Computed values

Compound & Space group & Theory & Lowest optical phonon at the zone centre (negative if imaginary) [cm⁻¹] \\
\hline
Cs$_2$Pb$_2$Br$_3$I$_3$ & Pmmm & SevenNet-0 (machine-learned potential) & -27.64 \\